Calculated properties

Compound	Symmetry	System	Theory	Result
Ga4NP2Sb	P3m1	-	r2SCAN	density of states within about 0.2 eV of the Fermi level 0.093 states/eV per atom
Mg2LuAg	F-43m	on the lattice of Mg2LaAg	rev-vdW-DF2	density of states within about 0.2 eV of the Fermi level 0.707 states/eV per atom; mean Fermi velocity 5.609 10⁵ m/s
TiCoAgCu	P4mm	-	HSE06	density of states within about 0.2 eV of the Fermi level 0.627 states/eV per atom; mean Fermi velocity 2.793 10⁵ m/s
OSc3W	Pm-3m	-	HSE06	density of states within about 0.2 eV of the Fermi level 0.513 states/eV per atom